Crystal, Space group, Functional, Result
tetragonal GeLaRh, P4/nmm, HSE06, average DOS within approximately ±0.2 eV of the Fermi level 0.142 states/eV per atom; modulus of rigidity (Hill average) 43.40 GPa; isotropic Young's modulus in the Voigt–Reuss–Hill (VRH) scheme 104.8 GPa; elastic stiffness constant C11 162.0 GPa; elastic stiffness constant C12 58.94 GPa; elastic stiffness constant C13 37.35 GPa
tetragonal Al3CuIrNi, P4mm, WC+SOC, average DOS within approximately ±0.2 eV of the Fermi level 0.244 states/eV per atom